Q: What does rVV10 give for the neutral N vacancy (1-fold site) in N2PbS2 in P2_12_12_1 (40 atoms/cell)?
A: The total spin moment per cell is 1 μB and the largest on-site spin moment is 0.313 μB.

Q: What does MS0 give for a Cd atom occupying an Y lattice site (site 1 of 3) in B-type yttrium oxide (1/18 substitution)?
A: The total spin moment per cell is 1 μB and the largest on-site spin moment is 0.251 μB.

Task: estimate the GGA-PBEsol result for a Mn atom occupying a Ga lattice site (site 1 of 3) in Ga7Te10 in R32 (1/14 substitution) (remark: doubtful: the moment doesn't fit the electron count, so bands are partly filled on this k-mesh).
Answer: total spin moment per cell 4.25 μB and largest on-site spin moment 3.919 μB

Q: What does r²SCAN give for a Ba atom occupying a Cs lattice site in Cl6Cs2Th in Fm-3m (1/8 substitution)?
A: The total spin moment per cell is 1 μB and the largest on-site spin moment is 0.207 μB.

Q: What does r²SCAN give for a Ca atom occupying a Ti lattice site in LiNbO3-type magnesium titanate (1/8 substitution)?
A: The total spin moment per cell is 2 μB and the largest on-site spin moment is 0.570 μB.

Task: estimate the r²SCAN result for neutral interstitial F in Ba2CuO6W in I4/mmm (30 atoms/cell).
Answer: total spin moment per cell 2 μB and largest on-site spin moment 0.557 μB

Task: estimate the r²SCAN result for a Hg atom occupying an Al lattice site (site 1 of 2) in Al3N8Sc5 in P2/m (1/6 substitution) (remark: doubtful: the moment doesn't fit the electron count, so bands are partly filled on this k-mesh).
Answer: total spin moment per cell 0.875 μB and largest on-site spin moment 0.177 μB

Q: What does LDA give for a Pb atom occupying a B lattice site in h-boron nitride in P6_3/mmc (1/24 substitution)?
A: The total spin moment per cell is 1 μB and the largest on-site spin moment is 0.095 μB.

Q: What does r2SCAN+D3(BJ) give for the neutral In vacancy (site 4 of 6) in In2NP in P3m1 (36 atoms/cell) (remark: doubtful: the moment doesn't fit the electron count, so bands are partly filled on this k-mesh)?
A: The total spin moment per cell is 1.875 μB and the largest on-site spin moment is 0.607 μB.

Q: What does rMS-RPBEl give for a Ru atom occupying a S lattice site in gallium(II) sulfide (GaS) in R-3m (1/14 substitution)?
A: The total spin moment per cell is 2 μB and the largest on-site spin moment is 1.566 μB.

Q: What does GGA-PBEsol give for the neutral Mg vacancy (site 1 of 2) in CdMg2O4Zn in P4/mmm (32 atoms/cell) (remark: doubtful: the moment doesn't fit the electron count, so bands are partly filled on this k-mesh)?
A: The total spin moment per cell is 1.441 μB and the largest on-site spin moment is 0.170 μB.

Task: estimate the r²SCAN result for the neutral Cd vacancy in CdO6SnW in P4_2nm (36 atoms/cell).
Answer: total spin moment per cell 1.997 μB and largest on-site spin moment 0.511 μB

Q: What does GGA-PBEsol give for the neutral K vacancy (8-fold site) in Br6K4Mn in R-3c (44 atoms/cell)?
A: The total spin moment per cell is 19 μB and the largest on-site spin moment is 4.292 μB.

Q: What does r²SCAN give for a P atom occupying an O lattice site in Ba3N2NiO in P4/mmm (1/4 substitution)?
A: The total spin moment per cell is 7 μB and the largest on-site spin moment is 0.991 μB.

Task: estimate the HSE result for a neutral Li interstitial in NaAcTe2 in R-3m (28-atom cell) (remark: doubtful).
Answer: total spin moment per cell 1 μB

Task: estimate the r2SCAN+rVV10 result for a N atom occupying a Se lattice site (site 1 of 4) in CrSe4Te2W2 in P3m1 (1/16 substitution) (remark: doubtful: the moment doesn't fit the electron count, so bands are partly filled on this k-mesh).
Answer: total spin moment per cell 10.62 μB and largest on-site spin moment 3.068 μB